monoclinic HfO2 (P2_1/c, monoclinic), nearest-neighbor N_{O}–V_{O} pair, charge 0, spin 1/2, on the O site with 4 Hf at a mean 2.20 Å and the O site with 3 Hf at a mean 2.08 Å, about C1 symmetry, nucleus: Hf with 6 O at 2.06 to 2.25 Å and 1 N at 2.19 Å, 6.16 Å from the atom with the most spin
functional: DD-PBE0 on HSE06 geometries
remark: hardly checked against measurements for such a metal; the orbital term is left out, and may be large; the isotropic part lacks core polarization
¹⁷⁷Hf Fermi contact hyperfine interaction: 19.3 MHz
¹⁷⁷Hf anisotropic hyperfine parameter b (A∥ = a + 2b): 0.87 MHz